DFT results

1. ZrGe2O6 (C222): GGA-PBE (remark: doubtful: it includes the strain energy of another functional's geometry) formation energy -2.14 eV/atom
2. Co12WNbTa2 (I4/mmm): GGA-PBEsol formation energy -0.22 eV/atom
3. AlInPSb (P3m1): GGA-PBE formation energy -0.15 eV/atom
4. PbSiO4 (Pmn2_1): DFT-LDA formation energy -1.94 eV/atom
5. MgCd2ZnS4 (Pm): GGA-PBEsol formation energy -0.87 eV/atom
6. TiTaHf2Si8 (Pm): GGA-PBE (remark: doubtful: it includes the strain energy of another functional's geometry) formation energy -0.47 eV/atom
7. SnGe2SiO8 (P-1): GGA-PBEsol formation energy -1.98 eV/atom
8. Co4Si3Ge (Im-3m): GGA-PBEsol formation energy -0.40 eV/atom
9. Co6TiGe6 (P6/mmm): DFT-LDA (remark: doubtful: it includes the strain energy of another functional's geometry) formation energy -0.42 eV/atom
10. ZnCd2S3 (C2): PET-OMat-S (machine-learned potential) formation energy -0.69 eV/atom
11. Ga4InP2Sb3 (Imm2): DFT-LDA formation energy -0.16 eV/atom
12. chalcopyrite silver indium ditelluride: r²SCAN formation energy -0.38 eV/atom [observed: formation enthalpy -123 kJ/mol]